Calculated properties

- Zr4MnRh3 in P4/mmm, (110) surface, 4.6 Å film: DFT-r2SCAN (remark: doubtful) density of states N(E) averaged over approximately E_F ± 0.2 eV 0.893 states/eV per atom
- Ni3 Sb1 in Pm-3m, (1 1 1) facet, 4.2 Å film: TM (remark: doubtful: the average over energy may be far from the value at the Fermi level itself, and can even change the other way) density of states N(E) averaged over approximately E_F ± 0.2 eV 1.228 states/eV per atom
- Ta4Co5, (100) film, about 12 Å thick ({110} on the underlying cubic axes), with Ru for the outermost Co: rev-vdW-DF2 density of states N(E) averaged over approximately E_F ± 0.2 eV 0.879 states/eV per atom
- Au2 Ga2 Y1 in I4/mmm: DFT-r2SCAN density of states N(E) averaged over approximately E_F ± 0.2 eV 0.432 states/eV per atom
- Ti3Nb2Ru5 in P4/mmm: DFT-r2SCAN density of states N(E) averaged over approximately E_F ± 0.2 eV 0.599 states/eV per atom
- Al7 Ca3 Mg2 in C2/m, (1 0 0) facet, 9.2 Å film: DFT-HSE06 (remark: doubtful) density of states N(E) averaged over approximately E_F ± 0.2 eV 0.362 states/eV per atom
- Ni3Ga2Al in P-3m1: MVS density of states N(E) averaged over approximately E_F ± 0.2 eV 0.413 states/eV per atom
- Ir1 La1 Sn3 in I4mm, (1 0 0) facet, 9.5 Å film: r²SCAN+SOC (remark: doubtful) density of states N(E) averaged over approximately E_F ± 0.2 eV 0.453 states/eV per atom
- In1 Pt5, slab model of the (010) surface, about 8 Å thick ({110} on the underlying cubic axes), with Pd for the outermost Pt: DFT-HSE06 density of states N(E) averaged over approximately E_F ± 0.2 eV 0.703 states/eV per atom
- Mg1 Sn5 in P-62m, (10-10) facet, 19.7 Å film: DFT-HSE06 density of states N(E) averaged over approximately E_F ± 0.2 eV 0.457 states/eV per atom
- Ni2 Y3 Zn1 in P4/mmm, (1 0 1) facet, 9.7 Å film: DFT-HSE06 density of states N(E) averaged over approximately E_F ± 0.2 eV 0.461 states/eV per atom
- Pt6Cu5As in Immm, (001) surface, 11.8 Å film: DFT-PBEsol density of states N(E) averaged over approximately E_F ± 0.2 eV 0.527 states/eV per atom
- Al3 Co1 Ni2 Ru2 in R3m, (11-20) facet, 8.2 Å film: DFT-PBEsol density of states N(E) averaged over approximately E_F ± 0.2 eV 0.875 states/eV per atom, near-E_F spin polarization -32.55 %, maximum local spin moment 1.796 Bohr magnetons
- Al1 Mg2 Rh2 in P4/mbm, (1 0 0) facet, 6.3 Å film: rMS-RPBEl density of states N(E) averaged over approximately E_F ± 0.2 eV 0.449 states/eV per atom
- Al1 Ir2 Ti1 Y1 in I-4m2, (1 0 0) facet, 6.0 Å film: DFT-r2SCAN density of states N(E) averaged over approximately E_F ± 0.2 eV 0.486 states/eV per atom
- Ge1 Ni5 in C2/m, (1 0 0) facet, 14.7 Å film: r²SCAN+rVV10 density of states N(E) averaged over approximately E_F ± 0.2 eV 0.916 states/eV per atom, near-E_F spin polarization -51.25 %, maximum local spin moment 0.618 Bohr magnetons